Calculated properties

ωB97M-V//ωB97X-D3(BJ) run on the gas-phase ion-pair formation e⁻ + SnCl(NH2) → Sn(NH2)⁺ + Cl⁻ + e⁻ (remark: not checked against measurements) finished: minimum energy thermochemically required for the reaction at 0 K = 7.10 eV
CCSD(T)//PBE0-D3(BJ) run on gas-phase reaction As(OiPr)3 + H2O → As(OH)(OiPr)2 + iPrOH (remark: not checked against measurements; the barrier from the reactants' complex may be much higher) finished: Δ‡H (one step, 298 K, from separated reactants) = 103.1 kJ/mol
rev-vdW-DF2 run on *CH2CHCCH → *CH2CHCC + *H over Mo(321) (remark: this method missed its lab check) finished: reaction barrier measured from the adsorbed reactant = 0.90 eV, E_TS − E(gas-phase reactant) = -4.13 eV
B3LYP-D4/C-PCM with no outer waters run on [Ag(NH3)2]+ (solvent: water), linear, S = 0 finished: highest vibrational wavenumber in the harmonic approximation = 3564 cm⁻¹
LAK run on Ga1 Pt2 [Pmma], relaxed using the r2SCAN functional, b the shortest axis and a the longest finished: Sharvin conductance per unit area through the (001) plane = 0.103 ×10¹⁵ S/m², Sharvin conductance per unit area through the (100) plane = 0.129 ×10¹⁵ S/m², Sharvin conductance per unit area through the (010) plane = 0.159 ×10¹⁵ S/m², Sharvin conductance per unit area through the (110) plane = 0.161 ×10¹⁵ S/m², Sharvin conductance per unit area through the (101) plane = 0.109 ×10¹⁵ S/m², Sharvin conductance per unit area through the (011) plane = 0.150 ×10¹⁵ S/m²
PBE0-D3(BJ) on r2SCAN+rVV10 geometries run on HfSiO4 in the amorphous state, reaction Hf-O + NH3 → Hf-NH2 + H-O of one molecule with one Hf-O bond, one typical site: 2.11 Å bond, attacked Hf with 6 O neighbors, leaving O with 1 Si and 2 Hf neighbors, angles to the bond 92° and 135° (remark: a learned potential made the glass) finished: theoretical electronic gap of the cell at k = 0 before the gas molecule enters = 6.57 eV, theoretical E_g (supercell, Γ, pre-reaction complex) = 6.55 eV
LAK + Boltzmann transport with a constant mean free path run on Ge1 Rh2 [Pnma], geometry optimized at the r²SCAN level, axis convention b < a < c (remark: the same calculation in r2SCAN missed its lab check) finished: n_H(295 K) from the magnitude of the mean Hall coefficient = 4.32 ×10²² cm⁻³, μ_Hall/ℓ (T = 295 K, MFP ℓ in nm) = 0.973 cm²/Vs
scalar-relativistic r2SCAN run on Al–Cs pair (neutral atoms, isolated), lowest-energy electronic state found finished: highest occupied molecular orbital energy at a separation of 0.6 Å = -2.51 eV, highest occupied molecular orbital energy at a separation of 0.7 Å = -3.41 eV, highest occupied molecular orbital energy at a separation of 0.8 Å = -3.21 eV, highest occupied molecular orbital energy at a separation of 0.9 Å = -3.20 eV, highest occupied molecular orbital energy at a separation of 1 Å = -2.92 eV, highest occupied molecular orbital energy at a separation of 1.1 Å = -3.52 eV
transition-state theory on rev-vdW-DF2//r2SCAN+rVV10 run on Ru(0001) (clean surface), reaction [C4H7O]* + Ru(chd)(CO)3 → [C4H7O]Ru(chd)(CO)2* + CO (Ru(chd)(CO)3 = tricarbonyl(1,3-cyclohexadiene)ruthenium) at a full inhibitor layer of butanal (bound by butanal → C4H7O* + ½ H2; 3.8 per nm²), at a gas pressure of 10 Pa, in a 1.57 nm² simulation cell (remark: not checked against measurements; an unconfirmed saddle; with estimated vibrations) finished: log10(k/s⁻¹) from the adsorbed state at 250 °C = -14.0
RPBE//r2SCAN+rVV10 run on clean Si(001)-2×1 terminated by a monolayer of Ge, neutral As atom on Si's site, A = 2.36 nm² per surface cell (remark: r2SCAN+rVV10 missed its lab check; may include the trapping of the dopant's carrier) finished: second-layer (first subsurface layer) segregation energy, referenced to the ninth layer, negative if favourable = -0.50 eV, segregation energy from the ninth to the third atomic layer (between the dimer rows), negative if favourable = -0.16 eV, E_seg, 9th → 3rd layer, under a dimer row (negative if favorable) = -0.26 eV, E_seg, 9th → 4th layer, between dimer rows (negative if favorable) = -0.17 eV, ΔE_seg (L9 → L4, sub-dimer-row site), <0 favourable = -0.29 eV, E_seg(9→6), negative = favourable = -0.11 eV
ωB97M-V/SMD//B3LYP-D4 run on first transition state in the aqueous cleavage of the Si-C bond of Si(OH)3-CH2SiH3 (a cluster model of SiC or SiCO) by HF, 4 further explicit waters, etchant at 1 mol/L, dissociative path; at this point: Si-C breaks and 2 H transfers finished: Si(central)–C(leaving) Wiberg index = 0.50, IAO charge on the central Si atom = 1.92 e, leaving C atom charge (IAO) = -1.12 e
r2SCAN+rVV10 run on adsorbed (CH3)3In on a bare TiN(100) surface, molecular adsorption, coverage 0.86 nm⁻² finished: net atoms-in-molecules (Bader) charge on the adsorbate = -0.14 e, adsorbate-induced work function change = 0.18 eV
r2SCAN+rVV10 run on perovskite-phase SrTiO3 with Zr occupying 1 of the Ti sites in 4 formula units, (111) film clamped to the lattice of SrRuO3, space group P1, pseudocubic axes a ≤ b ≤ c (remark: this method missed its lab check; for one orientation of the dopants; the cell is polar, so this may be a frozen ferroelectric's response; r2SCAN+rVV10 missed a lab check of how strain shifts anatase's soft mode; omits the quantum motion that keeps real SrTiO3 non-polar) finished: soft phonon frequency for polarization along a = 43 cm⁻¹, soft phonon frequency for polarization along b = 74 cm⁻¹, frequency of the c-polarised soft phonon = 164 cm⁻¹, ratio of the soft-mode dielectric strength to the ionic permittivity along a = 0.23, soft-mode dielectric strength normalised to the sum over all polar phonons (E ∥ b) = 0.75, proportion of the ionic dielectric response along c arising from the soft phonon = 0.18
PBEsol on r2SCAN geometries run on graphite(0001), one impact of a neutral 48 eV Ar atom, incident along the normal, aimed at a point 0.1 Å from the highest C atom, on a line that passes 0.10 Å from C at the top and 1.36 Å from C at the top, slab at 0 K, at the moment of the greatest force on the projectile (remark: not checked against measurements; one trajectory, not a mean) finished: E_pot − E_pot(slab at rest, projectile at ∞) = 20.77 eV
r2SCAN ΔSCF run on calcium fluoride [Fm-3m], H interstitial (H_i), charge +1, atom: F with 1 H at 1.13 Å, 1 F at 2.26 Å and 4 Ca at 2.51 to 2.55 Å, 1.1 Å from the defect (remark: such values missed their lab check, which had only other elements) finished: F 1s XPS chemical shift relative to the defect-free host = 2.81 eV, initial-state F 1s binding-energy shift with respect to the pristine crystal = 2.58 eV, core-hole screening component of the fluorine 1s XPS chemical shift vs. the defect-free crystal = 0.23 eV
rev-vdW-DF2 run on splitting of surface-bound Pt(CH2CHCH2) into one platinum adatom and adsorbed CH2CHCH2 on the silicon-terminated (011) face of PtSi (unit-cell edges b < a < c) (remark: this method puts whole depositions too far uphill) finished: energy of reaction with all species adsorbed separately = 0.33 eV
PBE0-D3(BJ) run on gas-phase reaction GeMe3(OMe) → GeMe2(OMe) + Me finished: ΔH_diss(298 K) of the bond = 325.2 kJ/mol, reaction entropy at 298 K and 1 bar = 168 J/(mol K)
ωB97M-V/SMD//B3LYP-D4 run on aqueous Si-O scission with H3PO4 as the etching species (Si(OH)3-OSi(OH)3 cluster for SiO2), 3 added explicit waters, c(etchant) = 1 mol/L, along the associative path (remark: this method missed its lab check) finished: E_elec(RC) rel. to isolated reactants = -70.3 kJ/mol, electronic energy of the Si–O bond-forming first transition state with respect to the separated reactants = -27.5 kJ/mol, electronic energy of adduct IM1 with respect to the separated reactants = -28.7 kJ/mol, E_el(TS2, H transfer) − E_el(separated reactants) = -2.3 kJ/mol, electronic energy of the adduct intermediate IM2 with respect to the separated reactants = -3.7 kJ/mol, relative electronic energy of TS3 (Si-O scission, separated reactants set to zero) = -5.1 kJ/mol
transition-state theory on ωB97M-V//r2SCAN+rVV10 run on OH-terminated amorphous SiO2 (4.1 OH nm⁻²), reaction O-H* + HfCp(NMe2)3 → O-Hf(C5H5)(NMe2)2* + HNMe2 (HfCp(NMe2)3 = (cyclopentadienyl)tris(dimethylamido)hafnium) at a full inhibitor layer of trimethoxy(phenyl)silane (bound by SiPh(OMe)3 + H* → SiC8H11O2* + CH4O; 2.1 per nm²), less one molecule per cell,, at a gas pressure of 10 Pa, in a 1.45 nm² simulation cell (remark: not checked against measurements; one patch of a glass that a learned potential made; the reference layer relaxed to a lower form; the slab has a lower form; with estimated vibrations) finished: log10 of the net rate per site in s⁻¹ at 150 °C, ignoring competing reactions = 4.1, log10 of the net rate per site in s⁻¹ at 250 °C, ignoring competing reactions = 4.1, log10 of the net rate per site in s⁻¹ at 350 °C, ignoring competing reactions = 3.8
transition-state theory on rev-vdW-DF2//r2SCAN+rVV10 run on bare Cu(111), tetrakis(dimethylamido)hafnium adsorbed on a full inhibitor layer of hexafluoroacetylacetone (enol) (bound by Hhfac → C5HO2F6* + ½ H2; 2.7 per nm²), less one molecule per cell,, 1.48 nm² cell, gas at 10 Pa (remark: not checked against measurements; the inhibitors move aside, over an unknown barrier; with estimated vibrations) finished: base-10 logarithm of the equilibrium fractional coverage of the intact adsorbate at 250 °C, without reactions = -7.8
DFT (PBEsol) run on wurtzite ZnO [P63mc], Ga on Zn's site next to a vacancy of Zn, in the lowest form on its migration path (remark: a rival form or path lies close; not checked against measurements) finished: algebraically smallest eigenvalue of P_ij, the elastic dipole tensor, in the -1 charge state with E_F at the valence-band edge (positive if the crystal expands) = -1.3 eV, elastic dipole tensor, middle principal component, q = -1, E_F at VBM, positive if the defect expands the lattice = -0.8 eV, P_1 in the -1 charge state for E_F = E_v (elastic dipole principal values ordered P_1 ≥ P_2 ≥ P_3, positive for dilatation of the crystal) = -0.1 eV
RPBE//rev-vdW-DF2 run on reaction Co(iPr-dad)* → Co(CH3CH(CH3)NCHCHNC(CH3)CH3)* + H* on Al/Co-terminated CoAl(110), iPr-dad: 1,4-diisopropyl-1,4-diazabutadiene (remark: this method puts whole depositions too far uphill) finished: energy of reaction with all species adsorbed separately = -0.41 eV
rev-vdW-DF2 run on the reaction C2H5* → C2H4* + H* on Ru/Si-terminated CsCl-type RuSi(110) finished: d(C–H) at the transition state for the bond being cleaved = 1.54 Å, abs(ν_imag) at the TS, rigid slab = 771 cm⁻¹, net atomic Bader charges summed over the adsorbate in the transition state = -0.11 e, ΔZPE‡ (forward) = -0.14 eV
r2SCAN + Landauer transport run on chlorine-containing Σ = 3 (112)[1-10] symmetrical tilt boundary in face-centred cubic Ir, Ir-site substitution, solute areal density 2.76 nm⁻² (remark: this method missed its lab check on pure metals' clean boundaries; may not be converged) finished: solute-induced increase in specific grain boundary resistance = 0.126 fΩ m², specific resistance = 0.700 fΩ m², average reflection probability R = 58.4 %, Landauer G/A = 0.8330 ×10¹⁵ S/m²